First-principles data

Calculations on the neutral tellurium vacancy in DyBiTe in P4/nmm, No. 129 (Te-rich regime) with r2SCAN+rVV10 yield a formation energy E$_{f}$ of 2.84 eV.

With DFT (r2SCAN), we obtain for V2Ru3Ge2 in R3m a volume per atom of 14.5 A^3/atom.